DFT results

Crystal & Space group & Method & Shear modulus [GPa] & Young's modulus [GPa] \\
\hline
In$_{2}$Ba$_{3}$Ge$_{2}$Br$_{2}$ & P6$_{3}$/mmc, No. 194 & r2SCAN+rVV10 & 10 & 27 \\
Ir$_{3}$Au$_{2}$Te$_{9}$ & Cmcm, No. 63 & r2SCAN meta-GGA & 26 & 71 \\
Ta$_{3}$C$_{2}$ & R3m, No. 160 & r2SCAN meta-GGA & 142 & 365 \\
Na$_{2}$CsBO$_{3}$ & Pmmn, No. 59 & r2SCAN meta-GGA & 26 & 66 \\
Au4Ge3P5 & Pc & r2SCAN meta-GGA & 43 & 112 \\
Be$_{2}$GeSiN$_{4}$ & Pmc2$_{1}$, No. 26 & r2SCAN meta-GGA & 173 & 413 \\
Zr$_{11}$N$_{12}$ & P-3m1, No. 164 & DFT (PBEsol) & 131 & 335 \\
BaHfSi₃O₉ & No. 150 & r2SCAN meta-GGA & 43 & 108 \\
TaCsAs$_{2}$ & C2/c, No. 15 & r2SCAN+rVV10 & 6 & 16 \\
Ti$_{2}$SrBa$_{2}$O$_{7}$ & I4/mmm, No. 139 & r2SCAN+rVV10 & 70 & 180 \\
Bi4TeS5 & P2/m & r2SCAN+rVV10 & 20 & 50 \\
Sn$_{3}$ZnAg$_{7}$GdTe$_{4}$Se$_{8}$ & P1, No. 1 & r2SCAN+rVV10 & 11 & 30 \\
Nb$_{4}$Ge$_{3}$ & I-43d, No. 220 & DFT (PBEsol) & 81 & 211 \\
CrMg$_{2}$O$_{5}$ & C2/m, No. 12 & r2SCAN meta-GGA & 33 & 83 \\
Sn$_{3}$Pb$_{7}$Au$_{3}$Pt$_{7}$Zr$_{7}$Sc$_{3}$ & R3m, No. 160 & r2SCAN+rVV10 & 57 & 150 \\
In$_{12}$ZnEuSe$_{7}$S$_{7}$ & R3, No. 146 & r2SCAN+rVV10 & 10 & 27 \\